When the reaction O-H* + HfCp(NMe2)3 → O-Hf(C5H5)(NMe2)2* + HNMe2 (HfCp(NMe2)3 = (cyclopentadienyl)tris(dimethylamido)hafnium) at a full inhibitor layer of 1-octanethiol (bound by OctSH + OH* → C8H17S* + H2O; 4.2 per nm²), less one molecule per cell, on amorphous HfO2 with 6.7 OH per nm² (1.19 nm² cell, gas at 10 Pa) is calculated with transition-state theory on optB88-vdW//r²SCAN+rVV10 (remark: not checked against measurements; a spectator ligand has slipped on or left its metal; a surface atom is drawn up, over an unknown barrier; from a constrained structure, not a true saddle; one patch of a glass that a learned potential made; the separated products may be too high; the top may be a constrained point on the way into the layer; with estimated vibrations), the log10 of the net rate per site in s⁻¹, ignoring competing reactions (150 °C) is -19.2, the log10 of the net rate per site in s⁻¹, ignoring competing reactions (250 °C) is -16.9 and the log10 of the net rate per site in s⁻¹, ignoring competing reactions (350 °C) is -15.4.

When the reaction HfCp2Me2 → C12H15Hf* + H* (by C-H scission; HfCp2Me2 = bis(cyclopentadienyl)dimethylhafnium) at a full inhibitor layer of aniline (bound by aniline → C6H6N* + ½ H2; 1.9 per nm²), less one molecule per cell, on bare Ru(0001) (1.57 nm² cell, gas at 10 Pa) is calculated with transition-state theory on optB88-vdW//r²SCAN+rVV10 (remark: not checked against measurements; assumes that the H is carried off; with estimated vibrations), the log10 of the net rate per site in s⁻¹, ignoring competing reactions (150 °C) is 4.1, the log10 of the net rate per site in s⁻¹, ignoring competing reactions (250 °C) is 4.1 and the log10 of the net rate per site in s⁻¹, ignoring competing reactions (350 °C) is 4.0.

We ran r²SCAN+rVV10 on the reaction O-H* + Ru(acac)2(CO)2 → O-Ru(acac)(CO)2* + Hacac (Ru(acac)2(CO)2 = bis(acetylacetonato)dicarbonylruthenium) at a full inhibitor layer of acetic acid (bound by AcOH + OH* → C2H3O2* + H2O; 0.7 per nm²) on methylated a-SiO₂ representing SiOCH, with surface densities of 2.8 nm⁻² for Si-CH₃ and 1.4 nm⁻² for OH (1.45 nm² periodic slab model) (remark: not checked against measurements; one patch of a glass that a learned potential made; the slab may have a lower form) and found that its reaction energy (from the separated reactants to the adsorbed products) is 0.52 eV and its reaction energy (from the separated reactants to the separated products) is 1.47 eV.

When the reaction [C4H9S]* + SiH3(NSi2H6) → NSi2H6* + [C4H9S]SiH3 at a full inhibitor layer of butanethiol (bound by BuSH → C4H9S* + ½ H2; 5.6 per nm²), less one molecule per cell, on clean TiN(100) surface (1.78 nm² periodic slab model) is calculated with r²SCAN+rVV10 (remark: not checked against measurements; a higher saddle may lie on the way; an unconfirmed saddle; its electronic state is in doubt; other bonds change too; the reference layer relaxed to a lower form), the activation barrier (from the adsorbed state) is 1.83 eV.

When triethylaluminium adsorbed on a full inhibitor layer of aniline (bound by aniline → C6H6N* + ½ H2; 5.4 per nm²) on clean Cu(111) (1.48 nm² periodic slab model) is calculated with transition-state theory on optB88-vdW//r²SCAN+rVV10 (remark: not checked against measurements; with estimated vibrations), the log10 of the rate constant of molecular desorption in s⁻¹ (150 °C) is 10.4, the log10 of the rate constant of molecular desorption in s⁻¹ (250 °C) is 11.8 and the log10 of the rate constant of molecular desorption in s⁻¹ (350 °C) is 12.7.